According to HSEsol+SOC, WMoCr (P3m1, No. 156) has a calculated electronic band gap of 0.0 eV.
According to optB88-vdW, the (100) surface of Mg7Sn (I4/mmm) (4.5 Å film) has a calculated electronic band gap of 0.0 eV.
According to optPBE-vdW, a film, in (010) orientation, of Y₃FeAg (approximately 8 Å thick, indexed in the ordered unit cell, with Au on the outermost Ag sites) has an E_vac − EF of 3.1 eV.
According to GAM, Cd_{Al} in HfRh₄Zn₂Al (P4/mmm, No. 123) (on 1 of 4 sublattice sites) (remark: doubtful: it includes the strain energy of another functional's geometry) has a substitutional energy of 2.1 eV.